* monoclinic ZrO2 (space group P21/c), Sc on Zr's site next to Ta on Zr's site, charge -1, spin 1/2, about C1 symmetry, nucleus: Sc with 7 O at 2.07 to 2.36 Å, part of the defect, 3.27 Å from the atom with the most spin: HSE06 (remark: transition-metal guests' couplings missed their lab check) principal ⁴⁵Sc hyperfine value (smallest in size) 3.76 MHz, principal ⁴⁵Sc hyperfine value (middle in size) 4.29 MHz, principal ⁴⁵Sc hyperfine value (largest in size) 5.83 MHz, core-polarization part of the isotropic ⁴⁵Sc hyperfine coupling -0.16 MHz
* monoclinic hafnium(IV) oxide, Sc_Hf-Sn_Hf associate, charge 0, spin 1/2, about C1 symmetry, nucleus: Sc with 7 O at 2.05 to 2.34 Å, part of the defect, 2.19 Å from the atom with the most spin: HSE06 (remark: transition-metal guests' couplings missed their lab check) principal ⁴⁵Sc hyperfine value (smallest in size) -11.7 MHz, principal ⁴⁵Sc hyperfine value (middle in size) -12.1 MHz, principal ⁴⁵Sc hyperfine value (largest in size) -12.8 MHz, core-polarization part of the isotropic ⁴⁵Sc hyperfine coupling 1.34 MHz
* hafnium zirconate (HfZrO₄) (space group #7), Sc_Hf-Si_Hf associate, polar orthorhombic phase, Hf and Zr in alternate (001) planes, charge 0, spin 1/2, about C1 symmetry, nucleus: Sc with 7 O at 2.04 to 2.80 Å, part of the defect, 2.8 Å from the atom with the most spin: HSE06 (remark: transition-metal guests' couplings missed their lab check; a lower, rearranged state exists) principal ⁴⁵Sc hyperfine value (smallest in size) -1.58 MHz, principal ⁴⁵Sc hyperfine value (middle in size) -3.67 MHz, principal ⁴⁵Sc hyperfine value (largest in size) -3.72 MHz, core-polarization part of the isotropic ⁴⁵Sc hyperfine coupling 0.19 MHz
* wurtzite gallium mononitride, Sc_Ga-Va_Ga associate, charge -1, spin 1, about Cs symmetry, nucleus: Sc with 4 N at 1.97 to 2.16 Å, part of the defect, 4.56 Å from the atom with the most spin: HSE06 (remark: transition-metal guests' couplings missed their lab check) principal ⁴⁵Sc hyperfine value (smallest in size) 0.60 MHz, principal ⁴⁵Sc hyperfine value (middle in size) -0.95 MHz, principal ⁴⁵Sc hyperfine value (largest in size) -1.36 MHz, core-polarization part of the isotropic ⁴⁵Sc hyperfine coupling -0.16 MHz